amorphous Si$_3$N$_4$ with surface densities of 4.3 NH$_2$ and 4.3 NH per nm², tetrakis(dimethylamido)hafnium adsorbed on a full inhibitor layer of butanoic acid (bound by nPrCOOH + NH2* → C4H7O2* + NH3; 4.3 per nm²), less one molecule per cell,, 1.16 nm² supercell; transition-state theory on HSE06-D3(BJ)//r2SCAN+rVV10 (remark: not checked against measurements; one patch of a glass that a learned potential made; the slab has a lower form; with estimated vibrations); log10(k$_{des}$/s⁻¹) for molecular desorption at 150 °C 11.6
amorphous InGaO_x (In/Ga = 3/1), Ga atom (bonded to 4 O; 3.54 Å from the defect) at an O vacancy (charge 0; the missing O was bonded to 3 In and 1 Ga; nearest metals In at 1.9 Å, In at 2.2 Å, In at 2.5 Å, Ga at 3.1 Å and Ga at 3.5 Å); HSE06 on r2SCAN geometries (remark: such values missed their lab check; a learned potential made the glass; it may ionize in a larger cell; includes a lasting rearrangement of the glass); nuclear quadrupole coupling constant C_Q of ⁷¹Ga 17.9 MHz